crystal, symmetry, case, method, result
Ca3In, Fm-3m, "+1.5% biaxial strain in the (111) plane, other dimensions held", DFT-PBEsol, average nearest-neighbor distance 3.426 Å; shortest center-to-vertex distance in the In coordination polyhedron 3.419 Å; longest In bond length in the first coordination shell 3.484 Å
CeAg2Ge2, I4/mmm, on the lattice of CeNi2Ge2, DFT-PBEsol, average nearest-neighbor distance 2.472 Å; mean distance d_avg of the 4 nearest atoms from the Ag site 2.424 Å
orthorhombic TiSiSe₂, "Pmm2, #25", on the lattice of TiSiS2, rev-vdW-DF2, average nearest-neighbor distance 2.519 Å; average distance from the Se site to its first coordination shell 2.534 Å
TiZr2S6, -, "sheet, +2.4% uniaxial strain in its plane, at right angles to a shortest lattice vector, other dimensions held", DFT-PBEsol, average nearest-neighbor distance 2.483 Å; out-of-plane distance between the outermost atoms 2.914 Å; shortest center-to-vertex distance in the S coordination polyhedron 2.434 Å; longest S bond length in the first coordination shell 2.589 Å